When Ta on C's site in 3C-SiC in F-43m (charge +3, Ta relaxed off the site, like an interstitial beside a vacancy, no free-carrier scattering) is calculated with r2SCAN + T-matrix and Boltzmann transport (remark: this method missed its lab check on dopants that give free carriers; the defect's scattering is probably a little low; may not be converged in the phonon mesh), the lattice thermal conductivity at 300 K (1e17 defects/cm³) is 497 W/(m K), the lattice thermal conductivity at 300 K (1e18 defects/cm³) is 450 W/(m K), the lattice thermal conductivity at 300 K (1e19 defects/cm³) is 300 W/(m K) and the lattice thermal conductivity at 300 K (1e20 defects/cm³) is 115 W/(m K).